{"compound": "monoclinic zirconia", "space_group": "P21/c, #14", "system": "Cl on the O site next to Al on the Zr site, charge -1, spin 1/2, on the O site with 3 Zr at a mean 2.09 Å, about C1 symmetry, nucleus: Zr with 7 O at 2.05 to 2.30 Å, 3.29 Å from the atom with the most spin", "method": "PBEsol on HSE06 geometries", "remark": "hardly checked against measurements for such a metal; much of the isotropic part may be the PAW potential's error; the isotropic part is numerically unsure by about 3 MHz; the orbital term is left out, and may be large; the isotropic part lacks core polarization", "⁹¹Zr Fermi contact term A_iso [MHz]": 8.76}